Computed values

Q: What does LAK on r²SCAN geometries give for an O atom (bonded to 4 In; 2.21 Å from the defect) at interstitial H (charge -1; as a hydroxyl; nearest metals In at 2.6 Å, In at 2.7 Å, In at 2.7 Å, In at 2.8 Å and In at 2.9 Å) in amorphous In₂O₃ (remark: such values missed their lab check; a learned potential made the glass; it may ionize in a larger cell; metals trap two of the electrons, and in HSE06 such forms are almost never as stable as charge +1)?
A: The ¹⁷O quadrupolar coupling constant C_Q is 1.28 MHz.

Q: What does r²SCAN on HSE06 geometries give for B on Si's site next to a vacancy of Si in zinc-blende SiGe in F-43m (an ordered alloy, charge 0, spin 1/2, about Cs symmetry, nucleus: Ge with 3 Si at 2.40 to 2.41 Å, with the most spin)?
A: The atomic spin population (Voronoi partitioning) is 0.384 electrons.